Simulation summary

## Sc2RhAu6 (C2/m)
DFT (r2SCAN) results
bulk resistivity times mean free path along the axis where the product is largest: 20.6 ×10⁻¹⁶ Ω m²

## InPd8Sr3 (R3m)
DFT (r2SCAN) results
bulk resistivity times mean free path along the axis where the product is largest: 32.4 ×10⁻¹⁶ Ω m²

## Ga4Au3MgLa2 (P-4m2)
DFT (r2SCAN) results
bulk resistivity times mean free path along the axis where the product is largest: 20.3 ×10⁻¹⁶ Ω m²

## GaNiTe2 (I-42d)
r2SCAN+rVV10 results
bulk resistivity times mean free path along the axis where the product is largest: 25.2 ×10⁻¹⁶ Ω m²
charge-current spin polarization Pj: 3 %

## ZnAg4Pd5 (P4/mmm)
DFT (r2SCAN) results
bulk resistivity times mean free path along the axis where the product is largest: 13.3 ×10⁻¹⁶ Ω m²

## Hf3Cu2Zn3 (P-62m)
DFT (r2SCAN) results
bulk resistivity times mean free path along the axis where the product is largest: 28.5 ×10⁻¹⁶ Ω m²

## Ca3Mg2Al (Cmmm)
DFT (r2SCAN) results
bulk resistivity times mean free path along the axis where the product is largest: 19.7 ×10⁻¹⁶ Ω m²

## PtYP (P63/mmc)
DFT (r2SCAN) results
bulk resistivity times mean free path along the axis where the product is largest: 24.0 ×10⁻¹⁶ Ω m²

## Sn2Au2La (I4/mmm)
DFT (r2SCAN) results
bulk resistivity times mean free path along the axis where the product is largest: 77.2 ×10⁻¹⁶ Ω m²

## FeAgZn2 (P4/mmm)
DFT (r2SCAN) results
bulk resistivity times mean free path along the axis where the product is largest: 12.9 ×10⁻¹⁶ Ω m²

## Bi2FeHf3Sc3 (P-62m)
DFT (r2SCAN) results
bulk resistivity times mean free path along the axis where the product is largest: 85.7 ×10⁻¹⁶ Ω m²
charge-current spin polarization Pj: 63 %

## V2MoRh9 (R3m)
DFT (r2SCAN) results
bulk resistivity times mean free path along the axis where the product is largest: 13.7 ×10⁻¹⁶ Ω m²

## ZnBaSb2 (Pnma)
r2SCAN+rVV10 results
bulk resistivity times mean free path along the axis where the product is largest: 312 ×10⁻¹⁶ Ω m²

## Pt5GeSb (P4/mmm)
DFT (r2SCAN) results
bulk resistivity times mean free path along the axis where the product is largest: 16.3 ×10⁻¹⁶ Ω m²

## La8SiTe4S3 (R-3m)
r2SCAN+rVV10 results
bulk resistivity times mean free path along the axis where the product is largest: 51.8 ×10⁻¹⁶ Ω m²

## Rb5Np2O12 (C2/m)
DFT (r2SCAN) results
bulk resistivity times mean free path along the axis where the product is largest: 541 ×10⁻¹⁶ Ω m²
charge-current spin polarization Pj: -99 %